Calculations on GeO4Si(100) surface (Cmmm, orthorhombic) (t_film = 12.3 Å) with DFT-r2SCAN yield a nearest-neighbor distance averaged over all atoms of 1.763 Å, a height difference between the highest and lowest nuclei in the film of 11.69 Å and a shortest interatomic distance of 1.679 Å.
With DFT-PBEsol, we obtain for PRuZr(001) surface (Pnma, orthorhombic) (t_film = 10.9 Å) a nearest-neighbor distance averaged over all atoms of 2.467 Å, a height difference between the highest and lowest nuclei in the film of 9.696 Å and a shortest interatomic distance of 2.320 Å.
With DFT-PBEsol, we obtain for cubic GaSb(110) surface (t_film = 4.3 Å) a nearest-neighbor distance averaged over all atoms of 2.605 Å, a height difference between the highest and lowest nuclei in the film of 2.748 Å and a shortest interatomic distance of 2.605 Å.
Calculations on L10 GaTi(110) surface (t_film = 9.8 Å) with DFT-PBEsol yield a nearest-neighbor distance averaged over all atoms of 2.741 Å, a height difference between the highest and lowest nuclei in the film of 7.923 Å and a shortest interatomic distance of 2.716 Å.
Calculations on AlCu(11-20) surface (P-6m2, hexagonal) (t_film = 6.9 Å) with DFT-PBEsol yield a nearest-neighbor distance averaged over all atoms of 2.474 Å, a height difference between the highest and lowest nuclei in the film of 5.624 Å and a shortest interatomic distance of 2.445 Å.
Calculations on FeNiS2Tl(100) surface (I-4m2, tetragonal) (t_film = 5.5 Å) with DFT-PBEsol (remark: not the ground state) yield a nearest-neighbor distance averaged over all atoms of 2.284 Å, a height difference between the highest and lowest nuclei in the film of 4.625 Å and a shortest interatomic distance of 2.043 Å.
Calculations on the (10-10) surface of W2MoN3 (P-62m) (12.9 Å film) with DFT-PBE yield a nearest-neighbor distance averaged over all atoms of 2.149 Å, a height difference between the highest and lowest nuclei in the film of 11.39 Å and a shortest interatomic distance of 2.074 Å.
With DFT-PBEsol, we obtain for C2NbTa(100) surface (C2/m, monoclinic) (t_film = 4.4 Å) a nearest-neighbor distance averaged over all atoms of 2.134 Å, a height difference between the highest and lowest nuclei in the film of 2.326 Å and a shortest interatomic distance of 2.099 Å.
With DFT-PBE, we obtain for a (001) film of CuNi3Sn2 (about 13 Å thick ({001} on the underlying tetragonal axes), with In for the outermost Sn) a nearest-neighbor distance averaged over all atoms of 2.537 Å, a thickness between the outermost atoms of 10.52 Å and a distance from a substituent to the closest unsubstituted atom of the slab of 2.677 Å.
Calculations on a (100)-oriented surface of nisbite (NiSb2) (t_film = 13.1 Å) with DFT-PBE yield a nearest-neighbor distance averaged over all atoms of 2.514 Å, a height difference between the highest and lowest nuclei in the film of 12.63 Å and a shortest interatomic distance of 2.458 Å.
Calculations on a 2D slab of rhombohedral GeSe (number of layers: 1) with rev-vdW-DF2 yield a nearest-neighbor distance averaged over all atoms of 2.554 Å, a thickness between the outermost atoms of 1.447 Å and an a of 3.645 Å.
Calculations on MoPb2(0001) surface (P6_422, hexagonal) (t_film = 10.1 Å) with DFT-PBEsol yield a nearest-neighbor distance averaged over all atoms of 2.724 Å, a height difference between the highest and lowest nuclei in the film of 8.388 Å and a shortest interatomic distance of 2.258 Å.